formula  symmetry  system  functional  α(589 nm) [per μm]  calculated Kane energy E$_{P}$ of the lowest direct interband transition [eV]
In$_{3}$GaP$_{4}$  P$\bar{4}$3m, #215  gap: own, wavelength: 589  DFT (r2SCAN)  5.76  12.88